Calculated properties

clean W(110), reaction CH3S* → CH3* + S* at a full inhibitor layer of methanethiol (bound by MeSH → CH3S* + ½ H2; 8.1 per nm²), 1.48 nm² cell / transition-state theory on optB88-vdW//r2SCAN+rVV10 (remark: r2SCAN+rVV10 missed its lab check on layers' densities and losses; a higher saddle may lie on the way; other bonds change too; the products may lie far above their lowest places; with estimated vibrations) / log10 of the reverse rate constant in s⁻¹ (250 °C): 6.5
0.50 ML O/Mo(110) in the (2×1) phase (3-fold hollow sites), reaction [C4H9S]* + Hf(NMe2)4 → NMe2* + [C4H9S]Hf(NMe2)3 (Hf(NMe2)4 = tetrakis(dimethylamido)hafnium) at a full inhibitor layer of butanethiol (bound by BuSH → C4H9S* + ½ H2; 5.0 per nm²), 1.82 nm² cell, gas at 10 Pa / transition-state theory on rev-vdW-DF2//r2SCAN+rVV10 (remark: not checked against measurements; from a constrained structure, not a true saddle; the final products' energy is unknown; with estimated vibrations) / log10 of the net rate per site in s⁻¹, ignoring competing reactions (150 °C): -49.1 / log10 of the net rate per site in s⁻¹, ignoring competing reactions (250 °C): -41.2 / log10 of the net rate per site in s⁻¹, ignoring competing reactions (350 °C): -35.7
hydroxylated m-ZrO$_2$(-111) slab carrying 4.5 bridging OH per nm², reaction O-H* + Zr(NMe2)4 → O-Zr(NMe2)3* + HNMe2 (Zr(NMe2)4 = tetrakis(dimethylamido)zirconium) at a full inhibitor layer of acetylacetone (enol) (bound by Hacac + OH* → C5H7O2* + H2O; 3.0 per nm²), 1.33 nm² cell, gas at 10 Pa / transition-state theory on ωB97M-V//r2SCAN+rVV10 (remark: not checked against measurements; the inhibitors move aside, over an unknown barrier; with estimated vibrations) / log10 of the net rate per site in s⁻¹, ignoring competing reactions (150 °C): -31.5 / log10 of the net rate per site in s⁻¹, ignoring competing reactions (250 °C): -27.1 / log10 of the net rate per site in s⁻¹, ignoring competing reactions (350 °C): -24.0
bare TiN(100), reaction [C5H7N2]* + Ru(tmm)(CO)3 → [C5H7N2]Ru(tmm)(CO)2* + CO (Ru(tmm)(CO)3 = tricarbonyl(trimethylenemethane)ruthenium) at a full inhibitor layer of 1,3-dimethylimidazol-2-ylidene (bound by IMe → C5H7N2* + ½ H2; 3.4 per nm²), less one molecule per cell,, 1.78 nm² cell, gas at 10 Pa / transition-state theory on rev-vdW-DF2//r2SCAN+rVV10 (remark: not checked against measurements; from a constrained structure, not a true saddle; with estimated vibrations) / log10 of the rate constant of the reaction from the adsorbed state in s⁻¹ (250 °C): -23.7
amorphous Ta$_2$O$_5$ surface with an OH density of 4.7 nm⁻², reaction O-H* + MoCp2H2 → O-MoH(C5H5)2* + H2 (MoCp2H2 = bis(cyclopentadienyl)dihydridomolybdenum), 1.27 nm² cell, gas at 10 Pa / transition-state theory on ωB97M-V//r2SCAN+rVV10 (remark: not checked against measurements; a structure isn't fully relaxed; one patch of a glass that a learned potential made; the slab has a lower form) / log10 of the rate constant of desorption of the gaseous product in s⁻¹ (250 °C): 12.7
amorphous Al$_2$O$_3$ surface with an OH density of 7.2 nm⁻², reaction O-[C3H9Si]* + WOCl4 → O-WCl4(O[C3H9Si])* at a full inhibitor layer of (dimethylamino)trimethylsilane (bound by SiMe3(NMe2) + H* → SiC3H9* + C2H7N; 2.7 per nm²), 1.11 nm² cell, gas at 10 Pa / transition-state theory on optB88-vdW//r2SCAN+rVV10 (remark: not checked against measurements; one patch of a glass that a learned potential made; the product can fall back, so it assumes a further step that takes 1 s; the slab has a lower form; with estimated vibrations) / log10 of the net rate per site in s⁻¹, ignoring competing reactions (250 °C): -8.4 / log10 of the net rate per site in s⁻¹, ignoring competing reactions (400 °C): -7.5 / log10 of the net rate per site in s⁻¹, ignoring competing reactions (550 °C): -8.7
AlN(0001), with NH2 on three in four of the top Al atoms and NH3 on the rest, carrying the product of N-H* + MoCp2H2 → N-MoH2(C5H5)* + CpH, reaction MoH2(C5H5)* + H2 → MoH3* + CpH, 1.00 nm² cell / r2SCAN+rVV10 (remark: not checked against measurements; a higher saddle may lie on the way; a spin crossing wasn't calculated; the polar slab has an unscreened field; the precursor's own reaction is doubtful) / activation barrier (from the adsorbed state): 1.28 eV / transition-state energy (relative to the separated reactants): 1.19 eV
clean Rh(111), reaction MoO2Cl2 → MoOCl2* + O*, 0.99 nm² cell / RPBE//r2SCAN+rVV10 (remark: not checked against measurements; its electronic state is in doubt; r2SCAN+rVV10's magnetism here may be an artefact) / reaction energy (from the separated reactants to the adsorbed products): 0.29 eV
clean Ru(0001), reaction [C6H5S]* + Ru(EtCp)2 → EtCp* + [C6H5S]Ru(EtCp)* (Ru(EtCp)2 = bis(ethylcyclopentadienyl)ruthenium) at a full inhibitor layer of benzenethiol (bound by PhSH → C6H5S* + ½ H2; 1.9 per nm²), 1.57 nm² cell, gas at 10 Pa / transition-state theory on r2SCAN+rVV10 (remark: not checked against measurements; from a constrained structure, not a true saddle; the final products' energy is unknown; with estimated vibrations) / log10 of the net rate per site in s⁻¹, ignoring competing reactions (150 °C): -34.5 / log10 of the net rate per site in s⁻¹, ignoring competing reactions (250 °C): -28.2 / log10 of the net rate per site in s⁻¹, ignoring competing reactions (350 °C): -23.9
amorphous HfO$_2$ surface with an OH density of 6.7 nm⁻², tris(methylcyclopentadienyl)yttrium adsorbed on a full inhibitor layer of butanethiol (bound by BuSH + OH* → C4H9S* + H2O; 3.3 per nm²), 1.19 nm² cell / transition-state theory on ωB97M-V//r2SCAN+rVV10 (remark: not checked against measurements; crowded by its periodic images; one patch of a glass that a learned potential made; with estimated vibrations) / Arrhenius activation energy of molecular desorption (250 °C): 1.00 eV / log10 of the rate constant of molecular desorption in s⁻¹ (150 °C): 6.3 / log10 of the rate constant of molecular desorption in s⁻¹ (250 °C): 8.6 / log10 of the rate constant of molecular desorption in s⁻¹ (350 °C): 10.1
Mo(110), with half a layer of O in threefold hollows (2×1) versus methylated amorphous SiO2 (a model of SiOCH), with 2.8 Si-CH3 and 1.4 OH per nm², initial uptake of tricarbonyl(2,3-dimethylbutadiene)ruthenium with no inhibitor, precursor at 10 Pa / transition-state theory on rev-vdW-DF2//r2SCAN+rVV10 (no better than guessing on published processes) (remark: this method missed its lab check on sticking probabilities; first steps on ideal surfaces, not a film's selectivity; one patch of a glass that a learned potential made; the limits are for a further step that takes 1 s or no time; the slab may have a lower form; this approach missed its lab check on selectivity; uptake on O-covered Mo may be too high; uptake on SiOCH may be too low) / lower limit of log10 of the uptake rate on O-covered Mo over that on SiOCH (350 °C): 6.1
hydroxylated w-ZnO(0001) with 5.6 bridging OH nm⁻², reaction Ru(EtCp)2 → Ru(EtCp)* + EtCp* (Ru(EtCp)2 = bis(ethylcyclopentadienyl)ruthenium) at a full inhibitor layer of (dimethylamino)trimethylsilane (bound by SiMe3(NMe2) + H* → SiC3H9* + C2H7N; 2.8 per nm²), 1.44 nm² cell, gas at 10 Pa / transition-state theory on optB88-vdW//r2SCAN+rVV10 (remark: not checked against measurements; from a constrained structure, not a true saddle; other bonds change too; the final products' energy is unknown; the polar slab has an unscreened field; with estimated vibrations) / log10 of the net rate per site in s⁻¹, ignoring competing reactions (150 °C): -63.0 / log10 of the net rate per site in s⁻¹, ignoring competing reactions (250 °C): -51.1 / log10 of the net rate per site in s⁻¹, ignoring competing reactions (350 °C): -43.0